Calculations on ordered In0.4Al0.6As0.6Sb0.4 in Imm2 with SevenNet-0 (machine-learned potential) (remark: without LO-TO splitting) yield a top zone-centre optical mode of 316 cm^-1.